DFT (PBE) predicts that trigonal NbTa₅Co₂S₁₂ (space group P321) (remark: doubtful: it includes the strain energy of another functional's geometry) has a ΔE_mix vs. P6322 CoTa₃S₆ and P6322 CoNb₃S₆ of -1.421 meV atom⁻¹.